Calculated properties

- ScYAl2O6 (I-42m): MACE-MPA-0 (machine-learned potential) lowest Γ-point phonon frequency excluding acoustic modes (imaginary reported as negative) -249.2 cm⁻¹
- ordered Mg0.4Cd0.2Zn0.4Te (Imm2): r²SCAN formation enthalpy -0.75 eV/atom
- inverse Heusler Mn2CoAl (F-43m), +2.4% equibiaxial strain in (001), other strain components zero: PBE0 (remark: doubtful) largest local magnetic moment (spin contribution) 3.815 μB
- HgMn3S4 (P-3m1), pressure: 1.5 GPa: GGA-PBE calculated density 5.986 g/cm3, average distance from each atom to its closest neighbor 2.457 angstrom, average distance from the Hg site to its 6 nearest neighbors 3.285 angstrom
- Hf2ZrNbO8 (I-42m): GGA-PBEsol calculated density 8.569 g/cm3, average distance from each atom to its closest neighbor 2.034 angstrom, a 5.033 angstrom, lattice parameter c 10.24 angstrom, average distance from the Nb site to its 4 nearest neighbors 1.989 angstrom
- TaMo2ReS8 (Pmm2): HSE06@PBE theoretical VBM–CBM gap 1.01 eV
- V3N5 (Cmcm): GGA-PBEsol electronic density of states near the Fermi level (within about 0.4 eV) 0.125 states/eV per atom
- WMoS4, sheet, on the lattice of WMoSe4: revPBE IP 5.50 eV
- Cs2TiBrI5 (I4mm): PET-OMAD-S (machine-learned potential) formation enthalpy -1.36 eV/atom
- Lu2Si3N4O3 (P-421m): r²SCAN average electron effective mass 0.50 mₑ
- InGaS3 (R3c), under biaxial strain of +3% in the (0001) plane: r²SCAN energy relative to the unstrained structure 19.60 meV/atom, average in-plane stress (tensile positive) 4.958 GPa
- ZrSSe, nanosheet, under an in-plane biaxial strain of -1.6%: GGA-PBEsol IP 5.61 eV